DFT results

NiSi (#62), Bᵢ by DFT-PBEsol (remark: not checked against measurements) => ΔEf relative to the most stable B site (Ni-rich limit set by E_f = 0 for a native defect) 1.83 eV, ΔEf relative to the most stable B site (Si-rich limit set by E_f = 0 for a native defect) 0.89 eV, E_f − E_f,min for B sites at mid-range chemical potentials 0.79 eV